rhombohedral MnMgC<sub>2</sub>O<sub>6</sub> (R-3), -1.5% equibiaxial strain in (10-10), other strain components zero
functional: HSE06 hybrid DFT
lowest optical-branch frequency at the BZ center (negative for an imaginary mode): 177.3 cm-1

orthorhombic TaNb<sub>3</sub>AsBi<sub>3</sub> (Pmm2), uniaxially strained by -2.4% along [010]
functional: MACE-MPA-0 (machine-learned potential)
lowest optical-branch frequency at the BZ center (negative for an imaginary mode): 26.32 cm-1

orthorhombic GeAsSe (Pnna), (001) in-plane biaxial strain of +1.5%
functional: rVV10
lowest optical-branch frequency at the BZ center (negative for an imaginary mode): 26.06 cm-1

CsRb2AsF6 (R3), on the lattice of CsRb2SbF6
functional: DFT (PBEsol)
lowest optical-branch frequency at the BZ center (negative for an imaginary mode): 53.29 cm-1

HfSn2Te6 (P-3m1)
functional: rVV10
lowest optical-branch frequency at the BZ center (negative for an imaginary mode): 13.25 cm-1

rhombohedral HgCd<sub>3</sub>Sb<sub>4</sub>As<sub>4</sub> (R3m), (0001) in-plane biaxial strain of +3%
functional: r2SCAN meta-GGA
lowest optical-branch frequency at the BZ center (negative for an imaginary mode): 34.43 cm-1

rhombohedral Cd<sub>2</sub>YSbO<sub>6</sub> (R3)
functional: r2SCAN meta-GGA
lowest optical-branch frequency at the BZ center (negative for an imaginary mode): 89.41 cm-1

tetragonal CuCo<sub>4</sub>Y<sub>5</sub> (P4/mmm)
functional: PET-OMat-S (machine-learned potential)
lowest optical-branch frequency at the BZ center (negative for an imaginary mode): 41.90 cm-1

hexagonal BI<sub>3</sub> (P6<sub>3</sub>/m), under an applied pressure of 6 GPa
functional: vdW-DF-C09
lowest optical-branch frequency at the BZ center (negative for an imaginary mode): 54.14 cm-1

orthorhombic Mg<sub>2</sub>BaO<sub>3</sub> (Immm)
functional: r2SCAN+D3(BJ)
lowest optical-branch frequency at the BZ center (negative for an imaginary mode): 114.9 cm-1
average ε<sub>∞</sub>: 3.542
long-wavelength index of refraction (isotropic average): 1.882

delafossite CuYO<sub>2</sub> (R-3m), +2% [11-20] uniaxial strain, lateral dimensions fixed
functional: r2SCAN+D3(BJ)
lowest optical-branch frequency at the BZ center (negative for an imaginary mode): 125.7 cm-1
average ε<sub>∞</sub>: 4.617
long-wavelength index of refraction (isotropic average): 2.149

rhombohedral ZnHg<sub>3</sub>CdTe<sub>5</sub> (R3m)
functional: Stillinger-Weber (force field)
lowest optical-branch frequency at the BZ center (negative for an imaginary mode): 22.83 cm-1

orthorhombic Ni<sub>2</sub>NbHf<sub>3</sub> (Fmm2)
functional: PET-OMat-S (machine-learned potential)
lowest optical-branch frequency at the BZ center (negative for an imaginary mode): 87.28 cm-1

monoclinic Sc<sub>4</sub>Se<sub>3</sub>STe<sub>2</sub> (C2), (010) in-plane biaxial strain of -2%
functional: DFT (PBEsol)
lowest optical-branch frequency at the BZ center (negative for an imaginary mode): 20.55 cm-1

triclinic Au<sub>2</sub>SrSiS<sub>3</sub>Se (P1)
functional: HSE06 hybrid DFT
lowest optical-branch frequency at the BZ center (negative for an imaginary mode): 33.08 cm-1

cubic Ga<sub>2</sub>CuPd (Fm-3m)
functional: GAM
lowest optical-branch frequency at the BZ center (negative for an imaginary mode): 139.7 cm-1